Simulation summary

Pca2₁ HfO₂ with Zr on 25% of cation sites, the dopants filling neighbouring cation planes one after another along a, zero stress, Hf₂₄Zr₈O₆₄ supercell, single domain, axis 1 ∥ long axis, axis 3 ∥ P (fluorite reference) | r2SCAN+rVV10 (remark: not checked against measurements) | 33 component of the piezoelectric strain tensor d -2.2 pm/V | 31 component of the piezoelectric strain tensor d -2.4 pm/V | 32 component of the piezoelectric strain tensor d -2.1 pm/V | 15 component of the piezoelectric strain tensor d -2.4 pm/V | 24 component of the piezoelectric strain tensor d 6.8 pm/V | d33,f piezo coefficient of a clamped thin film (c-axis direction) -3.67 pm/V
amorphous InGaZnO₄ with a low mass density of 5.53 g cm⁻³, H atom (neighbours Ga at 1.62 Å (which has 3 O), In at 2.11 Å (5 O); nearest O at 2.73 and 2.77 Å) at an O vacancy holding two H (charge +2; as one H on metal and a hydroxyl; the missing O was bonded to 3 In and 1 Ga; nearest metals Ga at 1.9 Å, In at 2.3 Å, In at 2.4 Å, In at 2.6 Å and In at 3.5 Å) | HSE06 on r2SCAN geometries (remark: such values missed their lab check, which had only other elements; a learned potential made the glass; includes a lasting rearrangement of the glass) | electric quadrupole coupling constant C_Q of the ²H nucleus 0.067 MHz | asymmetry parameter η of the electric field gradient tensor 0.24
bulk GaAs (F-43m) in which 1.56% of the gallium sites are occupied by carbon (impurity density 3.4×10²⁰ cm⁻³), neutral dopants in a periodic supercell, undoped r2SCAN lattice parameters, without SOC | DFT (r2SCAN) (remark: not checked against measurements; its carriers are neither clearly free nor bound) | CBM-referenced L-valley energy of the dopant-free host 0.410 eV
amorphous HfO₂ with 6.7 OH groups/nm², surface Hf atom (bonded to 7 O, and to F of the adsorbate; 4.4 Å below the adsorbate-free surface's top heavy atom; one of 2 alike) beside reacted XeF2 (split into Xe (with no bond to the surface) and 2 × F (on Hf)), coverage 0.84 × 10¹⁴ cm⁻² | PBEsol ΔSCF on r2SCAN+rVV10 geometries (remark: its lab check passed, but had no case like this; one small patch, and a learned potential made the glass; its calibration, in a metal, may not carry over; other products may be lower; less sure for a transition metal in a compound) | EB(Hf 4f7/2) (adsorbate-free surface E_vac = 0, calibrated to one experimental line) 20.23 eV
detachment of the C(CHCH₃)CHCHCHCHCH ring from Ru(cyclo[C(CHCH₃)CHCHCHCHCH])* on Ru(0001), with both the ring and Ru remaining adsorbed | rev-vdW-DF2 | TS Ru···C distance (bond cleavage) 2.18 Å | imaginary frequency of the transition state (magnitude, rigid slab) 73 cm⁻¹ | Bader charge on the adsorbate in the transition state (net) -0.50 e | ZPE correction to Ea,fwd -0.02 eV
Si-I, Sn–Fe complex (Sn_Si–Feᵢ), charge +1, spin 3/2, about C2v symmetry, nucleus: Fe with 9 Si at 2.42 to 2.79 Å and 1 Sn at 2.76 Å, part of the defect and with the most spin | PBEsol on HSE06 geometries | net spin within the atom's Voronoi cell 2.139 electrons
the gas-phase dissociative electron attachment e⁻ + HfF3Cl → HfF3⁻ + Cl | ωB97M-V//ωB97X-D3(BJ) (remark: not checked against measurements) | 0 K thermochemical limit for the reaction 4.09 eV
O-site N dopant in amorphous InGaZnO (In/Ga/Zn = 1/2/1), site: O, original bonds: O–Ga 1.84 Å, O–Ga 1.87 Å, O–Zn 2.33 Å | hybrid DFT (HSE06) (remark: a learned potential made the glass; not checked against measurements, and a related check on crystals missed; a single hole may be bound too weakly; one site in one model) | U_eff 0.47 eV
methylated a-SiO₂ (SiOCH model) with 2.8 Si-CH₃ and 1.4 OH per nm², reaction O-[C5H10F3Si]* + Ru(EtCp)2 → O-Ru(EtCp)* + [C5H10F3Si]EtCp (Ru(EtCp)2 = bis(ethylcyclopentadienyl)ruthenium) at a full inhibitor layer of (dimethylamino)dimethyl(3,3,3-trifluoropropyl)silane (bound by SiMe2(C2H4CF3)(NMe2) + H* → SiC5H10F3* + C2H7N; 0.7 per nm²), 1.45 nm² supercell, gas pressure 10 Pa | transition-state theory on r2SCAN+rVV10 (remark: not checked against measurements; a higher saddle may lie on the way; from a constrained structure, not a true saddle; one patch of a glass that a learned potential made; the slab may have a lower form; with estimated vibrations) | log10 of the pre-exponential factor for the reaction from the adsorbed state in s⁻¹ at 250 °C 13.2 | log k (base 10, k in s⁻¹) for the surface reaction from the adsorbed state at 250 °C -19.0
bare TiN(100) slab, reaction MoCl5 → MoCl5* (between the inhibitors) at a full inhibitor layer of aniline (bound by aniline → C6H6N* + ½ H2; 4.5 per nm²), 1.78 nm² supercell | r2SCAN+rVV10 (remark: not checked against measurements) | final-state energy with products adsorbed, relative to reactants at infinite separation -1.88 eV
splitting of SiI₂N(CH₃)₂* into N(CH₃)₂* and SiI₂* on the tetragonal WSi₂(112) surface with silicon as the outermost layer | harmonic transition-state theory on RPBE//rev-vdW-DF2 | lg(k_fwd/s⁻¹) at 200 °C 12.4 | lg(k_fwd/s⁻¹) at 300 °C 12.6 | lg(k_fwd/s⁻¹) at 400 °C 12.7
gas-phase dissociation ZnEt2(NCMe)⁻ → ZnEt(NCMe)⁻ (as loosely held pieces) + C2H5, NCMe: acetonitrile | ωB97M-V//ωB97X-D3(BJ) (remark: not checked against measurements; the ion is at best metastable; a dipole-bound anion wouldn't show in this basis) | energy change on dissociation at 0 K 1.74 eV
N_Ir in IrAl(110) (Al/Ir-terminated, site depth 4.4 Å), N moves off-site on relaxation | RPBE on rescaled rev-vdW-DF2 geometries (remark: the same calculation in rev-vdW-DF2 missed its lab check on pure metals) | E_subst for N replacing Ir, with μ(N) = E(NH₃, gas) − (3/2)E(H₂, gas) and μ(Ir) = E(solid Ir) per atom 4.14 eV
fluorite-type NiSi₂(111) (Si termination) annealed after random deposition of 8.0 hydrogen atoms per nm², average of 2 samples, as-cut top layer 0.78 Å above the next (Ni) layer, surface cell area 151 Å² | DFT (r2SCAN) | d(Ni–H), mean over bonds between added atoms and substrate 1.52 Å | d(Si–H), mean over bonds between added atoms and substrate 1.52 Å
gas-phase dissociative electron attachment e⁻ + allyl → CH2CHCH + H⁻, parent molecule: allyl radical | PBE0-D3(BJ)//ωB97X-D3(BJ) (remark: not checked against measurements) | 0 K thermochemical limit for the reaction 3.95 eV
an adatom of P on free-standing monolayer 2H-WSe2 | hybrid DFT (HSE06) (remark: the same atoms are lower as another defect; not checked against measurements) | binding energy of the free neutral atom to the sheet (positive if bound) 0.08 eV
gas-phase ion-pair formation e⁻ + Ca(allyl) → Ca⁺ + allyl⁻ + e⁻ | CCSD(T)//ωB97X-D3(BJ) (remark: not checked against measurements) | 0 K thermochemical limit for the reaction 7.17 eV
amorphous indium-gallium oxide (2:1 In:Ga), Ga atom (bonded to 5 O at 1.84 to 2.00 Å), melt-quench model no. 2, without defects | HSE06 on r2SCAN geometries (remark: such values missed their lab check; a learned potential made the glass) | ⁷¹Ga NMR quadrupolar coupling parameter C_Q 10.2 MHz
Pt-for-Mo substitution in a freestanding 2H-phase MoTe₂ monolayer | hybrid DFT (HSE06) (remark: a hybrid suits the metal reservoir poorly; not checked against measurements) | neutral formation energy relative to fcc Pt and bcc Mo 1.70 eV
amorphous In-Ga-Zn oxide (In:Ga:Zn = 4:2:3), Zn atom (bonded to 4 O; 3.08 Å from the defect) at an O vacancy holding one H (charge -1; as H on metal; the missing O was bonded to 1 In, 1 Ga and 1 Zn; nearest metals Ga at 1.4 Å, In at 1.8 Å, Zn at 2.2 Å, In at 3.2 Å and Zn at 3.3 Å) | LAK on r2SCAN geometries (remark: such values missed their lab check; a learned potential made the glass; it may ionize in a larger cell; metals trap two of the electrons, and in HSE06 such forms are almost never as stable as charge +1; the sign means little, as η is near 1) | C_Q (e²qQ/h) of ⁶⁷Zn 29.3 MHz
aqueous oxidation of the Si-H bond of SiH-H on an edge of a ten-atom cage cut from silicon and capped with H, as on a (100) face (a cluster model of silicon) by H2O2, 1 M etchant plus 3 more explicit water molecules, one-step oxidation channel, not the lowest channel identified | LC-ωPBE-D3(BJ)/SMD//B3LYP-D4 (remark: this method missed its lab check) | activation free energy at 25 °C (largest rise from the reactants or any earlier minimum) 200.4 kJ mol⁻¹
free-standing wurtzite (P6_3mc) ZnO(101̄0) slab with 6 cation layers, 2×1 in-plane supercell, unpassivated | r2SCAN+rVV10 (remark: not checked against measurements) | projection of the mid-slab polar displacement onto its bulk direction, normalized by the bulk magnitude 101 % | magnitude of the in-plane cation–anion polar displacement at the film center 0.629 Å | mid-film cation–anion polar displacement (out-of-plane magnitude) 0.001 Å
(001) HfSi₂ surface [Cmcm, orthorhombic], C49 structure, axes c < a < b, 18.2 Å slab, relaxed in the 1×1 cell, cut between atomic planes 1.82 Å apart, with Hf and Si outermost on both sides, for the Hf atom 0.24 Å below the outermost atom | DFT (r2SCAN) | vertical shift from the bulk lattice site (positive towards the vacuum) -0.09 Å | in-plane displacement from the bulk position 0.02 Å | partial charge from Bader analysis 1.43 e | minimum Hf-Si distance 2.63 Å
the gas-phase reaction Be(NEt2)2 → BeH(NEt2) + EtN=CHMe | r2SCAN-D4//PBE0-D3(BJ) (remark: not checked against measurements; the saddle lies below the separated products) | one-step enthalpy of the transition state relative to the reactants at 298 K 147.8 kJ mol⁻¹
amorphous In-Ga-Zn-O (In:Ga:Zn = 2:1:1), O atom (bonded to 2 In and 2 Ga; 3.09 Å from the defect) at an O vacancy (charge 0; the missing O was bonded to 3 In and 1 Zn; nearest metals In at 1.8 Å, In at 2.0 Å, Zn at 2.1 Å, In at 2.6 Å and Ga at 3.3 Å) | LAK on r2SCAN geometries (remark: such values missed their lab check; a learned potential made the glass) | oxygen-17 quadrupolar coupling C_Q -3.10 MHz
XeF₂ adsorbed on H-terminated 4H-SiC(0001), with one H on each top Si atom, adsorbed without dissociation, 1.02/nm² | r2SCAN+rVV10 (remark: at best metastable, as a reacted form is lower in r2SCAN+rVV10) | energy cost of deforming the surface to its adsorbed geometry 0.00 eV | deformation energy of the adsorbate 0.00 eV | interaction energy between the deformed adsorbate and the deformed surface -0.20 eV | non-local van der Waals contribution to the adsorption energy -0.15 eV | change in vibrational zero-point energy (ZPE) due to adsorption 0.01 eV | highest normal-mode wavenumber of the adsorbate in the harmonic approximation 540 cm⁻¹
BBB* → B2* + B* on Ir(211) | optB88-vdW//rev-vdW-DF2 (remark: the same calculation in rev-vdW-DF2 missed its lab check; the saddle has no imaginary mode on a rigid slab; the surface itself rearranges; the barrier may be too low, as DFT didn't follow the whole path) | activation energy from the adsorbed reactant 0.09 eV
unimolecular decomposition of the free SiFClBrI cation to Cl + SiFBrI⁺ | ωB97M-V//ωB97X-D3(BJ) (remark: not checked against measurements) | energy change on dissociation at 0 K 2.40 eV
gas-phase reaction W(NtBu)2H2 → W(NtBu)2H + H | a collision-limit estimate on ωB97M(2)//PBE0-D3(BJ) (remark: not checked against measurements) | upper-bound log10 k(p→∞) at 200 °C, with k in s⁻¹ -20.7 | upper-bound log10 k(p→∞) at 300 °C, with k in s⁻¹ -14.1 | upper-bound log10 k(p→∞) at 400 °C, with k in s⁻¹ -9.5
amorphous TiO₂ with 4.1 OH/nm², reaction O-[C4H12NSi]* + Ti(NMe2)4 → O-Ti(NMe2)3* + [C4H12NSi]NMe2* (Ti(NMe2)4 = tetrakis(dimethylamido)titanium) at a full inhibitor layer of bis(dimethylamino)dimethylsilane (bound by SiMe2(NMe2)2 + H* → SiC4H12N* + C2H7N; 2.0 per nm²), less one molecule per cell,, 1.46 nm² supercell, gas pressure 10 Pa | transition-state theory on HSE06-D3(BJ)//r2SCAN+rVV10 (remark: not checked against measurements; from a constrained structure, not a true saddle; one patch of a glass that a learned potential made; the product can fall back, so it assumes a further step that takes 1 s; the true top may be higher; with estimated vibrations) | log10 of the net rate per site in s⁻¹ at 150 °C, ignoring competing reactions -13.2 | log10 of the net rate per site in s⁻¹ at 250 °C, ignoring competing reactions -12.1 | log10 of the net rate per site in s⁻¹ at 350 °C, ignoring competing reactions -12.2
amorphous indium-gallium oxide (3:1 In:Ga), O atom (bonded to 3 In; 3.22 Å from the defect) at interstitial H (charge -1; as a hydroxyl; nearest metals In at 2.4 Å, In at 2.5 Å, In at 2.6 Å, Ga at 2.9 Å and In at 2.9 Å) | DFT (r2SCAN) (remark: not checked against measurements; a learned potential made the glass; it may ionize in a larger cell; metals trap two of the electrons, and in HSE06 such forms are almost never as stable as charge +1; without the cell's charged background, about 0.2 eV higher per unit of positive charge; with the core hole its sign may differ) | initial-state O 1s binding energy relative to the average for oxygen in the defect-free film -0.05 eV | initial-state oxygen 1s core-electron binding energy minus that of the same atom without the defect -0.05 eV
substrate-free ZrO₂ film 8 cation layers thick, cut parallel to the (100) plane of the tetragonal P42/nmc crystal, HCl adsorbed on both surfaces at 3 per 37 Å² each, indexed to lattice parameters 3.6, 3.6 and 5.2 Å | r2SCAN+rVV10 (remark: not checked against measurements) | ⟨d_bond⟩ in cation layer 1 from the surface (both faces averaged) 2.211 Å | ⟨d_bond⟩ in cation layer 2 from the surface (both faces averaged) 2.184 Å | ⟨d_bond⟩ in cation layer 3 from the surface (both faces averaged) 2.165 Å | ⟨d_bond⟩ in cation layer 4 from the surface (both faces averaged) 2.160 Å